DFT results

| Compound | Symmetry | Case | Functional | Remark | Substitutional energy [eV] |
|---|---|---|---|---|---|
| Ga4Al4As7Sb | Cm | Ge substituting for Al (site 4 of 4), 1 in 8 | TM | doubtful: it includes the strain energy of another functional's geometry | 1.52 |
| Ga4PAs2Sb | Pm | Se substituting for As (site 1 of 2), 1 in 8 | BEEF-vdW | doubtful: the k-mesh, or the interpolation on it, may be too coarse | -0.12 |
| BS2 | P21/c | Zn-on-B substitution (site 2 of 2), 1 in 8 | rVV10 | - | 1.13 |
| MnGa4 | R-3m | W substituting for Mn, 1 in 6 | PBEsol | - | 0.92 |
| Al3GaInN5 | Cm | C-on-N substitution (next to 2 Al, 1 Ga and 1 In), 1 in 15 | LDA | doubtful: it includes the strain energy of another functional's geometry | 4.79 |
| Ag3PS4 | Pmn21 | Si-on-S substitution (site 2 of 3), 1 in 16 | r²SCAN | - | 2.31 |
| AgAlSe2 | P-4m2 | Zn-on-Ag substitution, 1 in 8 | PBEsol | - | 0.37 |
| BaSbAs | P3m1 | Ni substituting for As, 1 in 9 | r2SCAN+rVV10 | - | 0.51 |
| A15 Nb3Si | Pm-3n | Sn-on-Nb substitution, 1 in 24 | PBEsol | - | 0.46 |
| Co2MoSi3 | R3m | Sb-on-Si substitution (site 1 of 3), 1 in 12 | LDA | doubtful: it includes the strain energy of another functional's geometry | 1.90 |
| O8SiSn6 | I-4m2 | Zn-on-Sn substitution, 1 in 12 | r²SCAN | - | 0.51 |
| HfZr2S4Se2 | P3m1 | V substituting for Hf, 1 in 4 | MS0 | doubtful: it includes the strain energy of another functional's geometry | 2.42 |
| Hf2Cr3Al | R-3m | Zn substituting for Al, 1 in 4 | r2SCAN+SOC | - | 0.69 |
| kesterite Cu2Se4SnZn | - | Zr-on-Sn substitution, 1 in 5 | optB88-vdW | doubtful: it includes the strain energy of another functional's geometry | -2.28 |
| CuHg2InS4 | Pmn21 | Ge-on-In substitution, 1 in 4 | r²SCAN | - | 1.90 |
| F6InRh | R-3 | Co-on-Rh substitution, 1 in 4 | PBEsol | - | -1.01 |